First-principles data

LAK on r2SCAN geometries gives a Ga atom (neighbours O at 1.82, 1.85, 1.86 and 1.88 Å; nearest metal Ga at 2.85 Å; 4.36 Å from the defect) at an O vacancy (charge +1; the missing O was bonded to 1 In, 1 Ga and 1 Zn; nearest metals Ga at 1.8 Å, In at 2.1 Å, Zn at 2.7 Å, Zn at 3.0 Å and Ga at 3.4 Å) in amorphous InGaZnO4 (remark: not checked against measurements; a learned potential made the glass; the isotropic part lacks core polarization; this form is never the stable one in HSE06) an A_iso(⁶⁹Ga) of 79.2 MHz, a smallest-magnitude principal value of the ⁶⁹Ga hyperfine tensor of 74.9 MHz, a ⁶⁹Ga hyperfine tensor eigenvalue of second-largest magnitude of 75.7 MHz and a ⁶⁹Ga hyperfine coupling A_zz (largest-magnitude principal value) of 87.0 MHz. HSE06 on r2SCAN geometries predicts that a Ga atom (neighbours O at 1.83, 1.86, 1.86 and 1.87 Å; nearest metal Ga at 3.05 Å; 4.07 Å from the defect) at an O vacancy (charge +1; the missing O was bonded to 3 Ga; nearest metals Ga at 1.7 Å, Ga at 1.9 Å, Ga at 2.4 Å, Ga at 3.3 Å and Ga at 3.6 Å) in amorphous Ga2O3 (a-Ga2O3) (remark: not checked against measurements; a learned potential made the glass; this method's Ga and In couplings were 30 to 70% too small in two measured radicals; the isotropic part lacks core polarization; this form is never the stable one in HSE06) has an A_iso(⁶⁹Ga) of 82.3 MHz, a smallest-magnitude principal value of the ⁶⁹Ga hyperfine tensor of 79.4 MHz, a ⁶⁹Ga hyperfine tensor eigenvalue of second-largest magnitude of 79.6 MHz and a ⁶⁹Ga hyperfine coupling A_zz (largest-magnitude principal value) of 87.8 MHz.